Computed values

formula  system  theory  remark  electronic adsorption energy ΔE_ads, exothermic negative [eV]
AlMe2Cl adsorbed on α-cristobalite SiO2(101) with 2.4 OSiMe3 and 2.4 OH per nm²  coverage 0.61 per nm², intact  CCSD(T)-corrected RPA+rSE//r2SCAN+rVV10  not checked against measurements; distant slab atoms move, so it may depend on the cell's size; one of several forms of this termination; counts from the monomer, though the vapour can be largely dimers  -1.14